Calculated properties

ZrSiO4 in I41/amd, La on Zr's site next to a vacancy of O, charge -1, atom: Zr with 7 O at 2.09 to 2.28 Å, 2.3 Å from the defect by r²SCAN (remark: the vacancy's electrons may be shared out unevenly) => net Bader charge on Zr in the ground state 2.63 e, defect-induced change in the Bader charge on zirconium -0.12 e
hydroxyl-covered monoclinic ZrO₂(1̄11) with a bridging OH density of 4.5 × 10¹⁴ cm⁻², surface Zr atom (bonded to 6 O, and to F of the adsorbate; 1.6 Å below the adsorbate-free surface's top heavy atom) beside intact adsorbed XeF2, coverage 0.75 per nm² by r2SCAN on r2SCAN+rVV10 geometries (remark: at best metastable, as a reacted form is lower) => net Bader charge of the zirconium atom in the ground state 2.66 e, Q_Bader of Zr (final state, incl. core-hole charge) 2.72 e
Zr/1T-HfSe₂ monolayer with one upper-face Se monovacancy (one Zr atom, no substrate), where it lands from below by r2SCAN+rVV10 => net Bader charge of Zr 1.06 e, site-projected moment of Zr (Hirshfeld scheme) 0.00 Bohr magnetons, total magnetic moment 0.0 Bohr magnetons, nearest-neighbor Zr–Se distance 2.53 Å, nearest-neighbor Zr–Hf distance 3.11 Å
InGaZnO₄ (amorphous, 6.9 surface OH per nm²), Zr atom (in C6H16N2Zr; bonded to 2 N, and to 2 O of the surface) of the adsorbed product of the step O-H* + O-Zr(NEtMe)3* → (O)2Zr(NEtMe)2* + HNEtMe (earlier: Zr(NEtMe)4 binds at O-H and loses NEtMe as HNEtMe), coverage 0.86 per nm² by r2SCAN on r2SCAN+rVV10 geometries (remark: one small patch, and a learned potential made the glass; the surface is metastable, as it has a lower form; the product may have lower forms) => net Bader charge of the zirconium atom in the ground state 2.44 e, Q_Bader of Zr (final state, incl. core-hole charge) 2.41 e, gain in QTAIM electron population of the adsorbate due to the core hole (exaggerates the charge transfer) 0.43
orthorhombic Hf₀.₅Zr₀.₅O₂ sandwiched between two TiN(111) electrodes with 5.6 extra O/nm², Zr atom (bonded to 6 O at 2.01 to 2.34 Å and 1 F at 2.22 Å; bonded to the added F; 5.4 Å into the orthorhombic Hf0.5Zr0.5O2 from the electrode's outer plane that the polarization points towards) at F on O's site (3.8 Å into the orthorhombic Hf0.5Zr0.5O2 from the electrode's outer plane that the polarization points towards) in a stack by r²SCAN (remark: one small model of the interface; the oxide has a head-to-head domain wall) => ground-state net Bader charge on the zirconium atom 2.39 e
Zr on Ta's site in amorphous Ta39Al14N47, mean over sites by r²SCAN (remark: a learned potential made the glass) => net Bader charge of Zr 1.77 e, Bader volume of Zr 12.9 Å3, magnetic moment of the zirconium atom, m(Zr) 0 Bohr magnetons, d_min(Zr–X), X = any neighbouring atom 2.18 Å
interstitial Zr atom in amorphous hydrogenated silicon nitride, a-SiN:H, containing 20 at.% H, charge +4, mean over cells' lowest sites by r²SCAN (remark: the glass is a bond-switching model) => net Bader charge of Zr 2.44 e, total magnetic moment 0.0 Bohr magnetons
α-cristobalite SiO₂(101) surface with 4.9 NH₂ groups per nm², Zr atom (in C6H18N3Zr; bonded to 3 N, and to 2 N of the surface) of the adsorbed product of the step N-H* + Zr(NMe2)4 → N-Zr(NMe2)3* + HNMe2, coverage 0.61 per nm² by r2SCAN on r2SCAN+rVV10 geometries (remark: one of several forms of this termination; the surface is metastable, as it has a lower form; the product may have lower forms) => net Bader charge of the zirconium atom in the ground state 2.39 e, Q_Bader of Zr (final state, incl. core-hole charge) 2.30 e, gain in QTAIM electron population of the adsorbate due to the core hole (exaggerates the charge transfer) 0.27